Calculated properties

Formula & Space group & System & Functional & Remark & Result \\
\hline
amorphous ternary oxide containing indium and gallium in a mole ratio of 1 to 1 & - & Ga atom (bonded to 4 O; 3.56 Å from the defect) at an O vacancy holding one H (charge -1; as H on metal; the missing O was bonded to 3 In and 1 Ga; nearest metals Ga at 1.7 Å, In at 1.8 Å, In at 2.5 Å, Ga at 3.6 Å and Ga at 3.7 Å) & DFT-r2SCAN & not checked against measurements; a learned potential made the glass; metals trap two of the electrons, and in HSE06 such forms are almost never as stable as charge +1; without the cell's charged background, about 0.2 eV higher per unit of positive charge; with the core hole its sign may differ & initial-state Ga 1s binding energy relative to the average for gallium in the defect-free film -0.13 eV; initial-state Ga 1s core-level shift (CLS) from the same atom's binding energy in the pristine structure -0.19 eV \\
InGaZnO$_{4}$ (amorphous, quench rate = 270 K/ps) & - & Zn atom (bonded to 4 O; 3.97 Å from the defect) at interstitial H (charge -1; as a hydroxyl; nearest metals Zn at 2.5 Å, Ga at 2.8 Å, In at 2.9 Å, Zn at 3.0 Å and Ga at 3.1 Å) & DFT-r2SCAN & not checked against measurements; a learned potential made the glass; metals trap two of the electrons, and in HSE06 such forms are almost never as stable as charge +1; includes a lasting rearrangement of the glass; without the cell's charged background, about 0.2 eV higher per unit of positive charge; with the core hole its sign may differ & initial-state Zn 1s binding energy relative to the average for zinc in the defect-free film -0.18 eV; initial-state Zn 1s core-level shift (CLS) from the same atom's binding energy in the pristine structure -0.14 eV \\
amorphous Al$_{2}$O$_{3}$ surface bearing 7.2 OH groups per nm² & - & bis(ethylcyclopentadienyl)ruthenium adsorbed on a full inhibitor layer of aniline (bound by aniline + OH* → C6H6N* + H2O; 4.5 per nm²), surface cell area 1.11 nm² & HSE06-D3(BJ)//r²SCAN+rVV10 & not checked against measurements; one patch of a glass that a learned potential made; the slab has a lower form & molecular ΔE$_{ads}$ (negative for binding) -0.73 eV \\
boron-doped wurtzite Ga$_{0.75}$Sc$_{0.25}$N (8.33% of cation sites) & - & unstressed, disorder represented by a single Ga$_{32}$Sc$_{12}$B$_{4}$N$_{48}$ quasirandom cell & DFT-PBEsol & not checked against measurements & unit-cell dimension a 3.248 Å; c 5.131 Å \\
MoOCl$_{3}$* → MoOCl$_{2}$* + Cl* on Mo(110) & - & - & r²SCAN+rVV10//rev-vdW-DF2 & this method puts whole depositions too far uphill & energy change of the surface reaction, each species adsorbed on its own -0.29 eV \\
acidic Si–C hydrolysis (cluster: SiF$_{3}$-CH$_{3}$, model for: low-k SiCOH, etchant: aq. H$_{3}$O⁺) & - & 1 further explicit water, etchant at 1 mol/L, associative path & ωB97M-V/C-PCM//B3LYP-D4 & this method missed its lab check; a structure keeps a stray imaginary mode; with so few waters the separated reactants lie too high, so the etchant seems too reactive & Gibbs free energy change from the separated reactants to the product complex at 25 °C -3.1 kJ mol⁻¹ \\
anatase TiO2 with 2 Sc for Ti and 1 W for Ti in 16 formula units & - & lowest arrangement found, stress-free, space group P-4m2, the ideal anatase cell's axes a ≤ b, single domain at 0 K and fixed strain & r²SCAN+rVV10 with PBEsol's Born charges and ε∞ & this method missed its lab check; a very soft mode makes the permittivity uncertain along one axis; functionals give different space groups & avg. static dielectric constant κ 123; static dielectric tensor component ε$_{aa}$ 173; static dielectric constant along b 173; static dielectric constant along c 23.4 \\
Au & Fm-3m & free-standing 0.62 nm thick (100) film, 3 atomic layers, 300 K, current along [001] & RPBE on rescaled r²SCAN geometries & not checked against measurements & conductance per unit width in the ballistic limit 7.51 G₀/nm; ballistic conductance per unit area 0.924 ×10¹⁵ S/m²; ballistic conductance per area normalized to the bulk value 1.10; (σ/τ)/(σ/τ)_bulk at equal constant τ 1.08 \\
reaction CHCHC* → C2H2* + C* on Si-terminated hexagonal MoSi2(10-11) & - & - & RPBE//rev-vdW-DF2 & not checked against measurements & energy change of the surface reaction, each species adsorbed on its own 0.15 eV \\
paired Sr_Hf and V_O at the 180° DW on (010) in o-Hf$_{0.5}$Zr$_{0.5}$O$_{2}$ (Pca2_1) & - & tetragonal distortion pattern retained, polar layers in registry, alternating cation planes along [001], q = 0, defect pair at fractional coordinates (0, 0, 0) and (0.25, -0.25, 0.25) of the nonpolar parent, 3-coordinate O site, 53 Å² of wall per pair & HSE06 on r²SCAN+rVV10 geometries & not checked against measurements; the defect partly reverses its neighbours; the defect changes its form as the wall passes; a layer can be half reversed, so the wall's places are only nominal; the wall slides freely from some places; a lower form on the path isn't counted & defect binding energy at the domain wall, where positive values favor binding 0.460 eV \\
amorphous Ga$_{2}$O$_{3}$ (a-Ga$_{2}$O$_{3}$) & - & O atom (bonded to 3 Ga; 2.79 Å from the defect) at interstitial H (charge -1; as a hydroxyl; nearest metals Ga at 2.4 Å, Ga at 2.6 Å, Ga at 2.7 Å, Ga at 2.8 Å and Ga at 2.9 Å) & DFT-r2SCAN & such values missed their lab check; a learned potential made the glass; metals trap two of the electrons, and in HSE06 such forms are almost never as stable as charge +1; includes a lasting rearrangement of the glass & ¹⁷O QCC (C_Q) 4.76 MHz; quadrupolar asymmetry parameter η$_{Q}$ 0.52 \\
HfO$_{2}$ in the tetragonal P42/nmc structure with Be replacing 3.12% of the cations, charge-balanced by vacancies on 1.56% of the O sites & - & coherent with the (001) plane of the polar phase at 0% biaxial strain, in its own most stable orientation, one SQS supercell (Hf$_{31}$BeO$_{63}$) & HSE06 on r²SCAN+rVV10 geometries & not checked against measurements; the tetragonal cell is distorted, and is tetragonal only on average & theoretical E$_{gap}$ (counting any defect levels) 6.1 eV \\